According to DD-RSH-CAM, B at the N position in anosovite-type Ta3N5 (on the 4c site with 4 Ta neighbours at a mean 2.14 Å) (remark: a lower state may be missing; a further charge may be stable) has a maximum stable charge state, q_max of 6 e and a lowest stable charge state of 0.00 e. At the r2SCAN ΔSCF on r2SCAN+rVV10 geometries level, a surface W atom (bonded to 10 W, and to Si of the adsorbate; level with the adsorbate-free surface's top heavy atom) beside the adsorbed product of the step SiMe3(NMe2) → SiMe3* + NMe2* on bare W(110) (coverage 0.88 per nm²) (remark: its lab check passed, but had no case like this; the product may have lower forms) shows a BE(W 4f7/2) relative to the Fermi edge with single-line experimental calibration of 31.03 eV, a W 4f7/2 binding energy shift relative to the substrate peak of -0.36 eV, a W 4f7/2 CLS in the initial-state approximation, relative to the substrate peak of -0.23 eV and a final-state contribution to the W 4f7/2 core-level shift relative to the substrate peak of -0.13 eV. At the r2SCAN meta-GGA level, Mo on Zr's site in amorphous Zr41Si11N48 (mean over sites) (remark: not checked against measurements; a learned potential made the glass; sites were chosen for an easy hop of the host's atom) shows a dopant–vacancy pair binding energy, adjacent Zr vacancy, positive if attractive of -0.07 eV, a vacancy exchange barrier with a neighboring Zr vacancy of 1.76 eV and a vacancy-assisted diffusion activation energy measured from the Zr self-diffusion value (difference of migration barriers, less the binding to the vacancy) of -0.37 eV. According to HSE06 hybrid DFT, In- and Ta-codoped o-HfO2 (Pca2₁), In at 12.5% and Ta at 12.5% of the cation sublattice (stress-free, one quasi-random Hf24In4Ta4O64 cell) has an ε_r^S (static, mean) of 22.2, a static k value along the long a-axis at fixed strain of 19.2, a static dielectric constant along b at fixed strain of 24.2 and an ε_33^S (static, polar axis c) of 23.1. According to HSE06 on r2SCAN geometries, a Ga atom (neighbours O at 1.83, 1.84, 1.87 and 1.90 Å; nearest metal Zn at 2.96 Å; 2.39 Å from the defect) at interstitial H (charge 0; as H on metal; nearest metals Zn at 1.8 Å, Zn at 1.8 Å, Ga at 2.4 Å, Ga at 2.7 Å and Zn at 3.0 Å) in amorphous mixed oxide of indium, gallium and zinc in the atomic proportions 1:3:6 (remark: a learned potential made the glass; the structure isn't a minimum in HSE06; this method's Ga and In couplings were 30 to 70% too small in two measured radicals; the isotropic part lacks core polarization; this form is never the stable one in HSE06) has an A_iso(⁶⁹Ga) of -37.3 MHz, a ⁶⁹Ga hyperfine tensor eigenvalue closest to zero of -36.7 MHz, a principal ⁶⁹Ga HFCC (middle in magnitude) of -37.5 MHz and a largest-magnitude principal value of the ⁶⁹Ga hyperfine tensor of -37.7 MHz. At the r2SCAN+rVV10 level, a loss peak (mostly the O-H stretch of OH bonded to two Hf) in the infrared difference spectrum (after less before, reacting groups only, field normal to the surface, 20 cm-1 line width) of the step O-H* + O-HfCl3* → (O)2HfCl2* + HCl (earlier: HfCl4 binds at O-H and loses Cl as HCl) on hydroxylated m-HfO2(-111) with 2.3 terminal and 2.3 bridging OH groups per nm² (1.3 nm² cell) (remark: not checked against measurements; the product may have lower forms) shows a decrease in IR intensity per cell (single-line equivalent, matched by peak height) of 1.9 km/mol. According to transition-state theory on rev-vdW-DF2//r2SCAN+rVV10 (no better than guessing on published processes), the initial uptake of (diisopropylamino)silane after the inhibitor aniline (100 Pa; a full layer wherever it stays) on clean Cu(111) vs. SiOCH modelled as methylated a-SiO2 with 2.8 Si-CH3/nm² and 1.4 OH/nm² (precursor at 10 Pa) (remark: this method missed its lab check on sticking probabilities; first steps on ideal surfaces, not a film's selectivity; one patch of a glass that a learned potential made; the slab may have a lower form; this approach missed its lab check on selectivity; uptake on Cu(111) is rough; uptake on SiOCH is rough) has a log10 of the relative uptake rate on Cu(111) versus SiOCH at 150 °C of 3.7, a log10 of the relative uptake rate on Cu(111) versus SiOCH at 250 °C of 4.3 and a log10 of the relative uptake rate on Cu(111) versus SiOCH at 350 °C of 4.7. At the RPBE on rescaled r2SCAN geometries level, a freestanding 1.15-nm-thick (111)-oriented thin film of Ta (space group Im-3m, No. 229) (12 atomic layers) (remark: functionals differ widely on its moments) shows a max. site magnetic moment of 0.00 μ_B. At the RPBE//rev-vdW-DF2 level, cyclo-SiSiSi adsorbed on Rh(211) (remark: the same calculation in rev-vdW-DF2 missed its lab check; an adsorbate's atoms are at most weakly bonded to each other; some starts fell apart, so it may be short-lived) shows a formation energy with SiH4(g) and H2(g) as reference states of -2.34 eV. According to LAK on r2SCAN geometries, a Zn atom (bonded to 4 O; 3.79 Å from the defect) at an O vacancy holding one H (charge +1; as H on metal; the missing O was bonded to 2 In and 1 Ga; nearest metals In at 2.0 Å, In at 2.4 Å, Ga at 2.4 Å, Ga at 3.2 Å and Zn at 3.5 Å) in amorphous mixed oxide of indium, gallium and zinc in the atomic proportions 3:1:2 (remark: such values missed their lab check; a learned potential made the glass) has a QCC C_Q for Zn-67 of 25.3 MHz. At the HSE06 hybrid DFT level, Cu at the Zr position in monoclinic ZrO2 (charge +1, spin 1, about C1 symmetry, nucleus: Zr with 7 O at 2.04 to 2.36 Å, 2.36 Å from the atom with the most spin) (remark: a lower, rearranged state exists) shows an atomic spin population (Voronoi partitioning) of -0.017 electrons, an integrated s spin density inside the atomic PAW sphere of -0.003 electrons, a spin-up minus spin-down p occupation in the atom's PAW sphere of -0.001 electrons and an integrated d spin density inside the atomic PAW sphere of -0.014 electrons. According to PBE0-D3(BJ) on r2SCAN+rVV10 geometries, the reaction Si-CH3 + H2S → Si-SH + CH4 of one molecule with one Si-CH3 bond in Si36N22C28H54 model of a-SiCN:H at 39 at% H (at one 1.87 Å bond picked for a low transition state, with the attacked Si bonded to 1 N and 3 C, and the leaving C to 3 H and 1 Si at angles of 111°, 111° and 112° to the bond) (remark: the same calculation in r2SCAN+rVV10 missed its lab check on reaction energies; the glass is a bond-switching model) has a net reaction energy (zero at infinitely separated molecule and glass, byproduct evolved as free gas, exothermic negative) of -0.89 eV.